Computed values

Q: What does PBEsol give for trigonal Mo4 Ta1 Ti1 in P-3m1, trigonal?
A: The lowest optical phonon at the zone centre (negative if imaginary) is 157.7 cm⁻¹, the resistivity from phonons at 300 K (in the basal plane) is 8.726 μΩ cm, the resistivity from phonons at 300 K (along c) is 8.695 μΩ cm, the electron-phonon coupling constant λ is 0.355 and the electrons' mean free path at 300 K is 9.445 nm.

Task: estimate the PET-OMAD-S+D3(BJ) (machine-learned potential) result for HP1-SiS2 in P21/c, monoclinic (under an applied pressure of 4 GPa).
Answer: lowest optical phonon at the zone centre (negative if imaginary) 97.83 cm⁻¹

Q: What does MACE-MPA-0 (machine-learned potential) give for cubic Li1 Ru2 Si1 in Fm-3m, cubic?
A: The lowest optical phonon at the zone centre (negative if imaginary) is 133.3 cm⁻¹.

Task: estimate the PBEsol result for hexagonal Al3 Cu3 Ir2 in P-62m, hexagonal.
Answer: lowest optical phonon at the zone centre (negative if imaginary) 79.02 cm⁻¹, resistivity from phonons at 300 K (in the basal plane) 12.34 μΩ cm, resistivity from phonons at 300 K (along c) 14.59 μΩ cm, electron-phonon coupling constant λ 0.285 and electrons' mean free path at 300 K 11.45 nm